rev-vdW-DF2 run on scission of SiH₃CH₃* into CH₃* and SiH₃* on Si-terminated WSi₂ (112) in its tetragonal form, precovered with 16.9 F atoms per nm², surface cell area 1.24 nm² (remark: this method missed its lab check on clean surfaces' barriers; the surface itself rearranges; the layer rearranges into a lower form than its reference; the layer has a lower arrangement that the search missed; the barrier may be too high, as the path starts above the reactants' lowest state; counts from the reactant's rearranged layer; the top may be too high, as its layer is in a higher form than the reactant's; may include a further rebuilding of the surface; only an estimate, as no saddle converged) finished: activation barrier from the adsorbed reactant = 5.76 eV
optB88-vdW//rev-vdW-DF2 run on SiHCl₃* scission to SiCl₃* + H* on Si-terminated IrSi (011) (axis convention b < a < c) precovered by 19.1 Ir nm⁻², surface cell area 1.57 nm² (remark: the same calculation in rev-vdW-DF2 missed its lab check on clean surfaces' barriers; the surface itself rearranges; it may split as it lands; further bonds break past the saddle) finished: activation barrier from the adsorbed reactant = 0.31 eV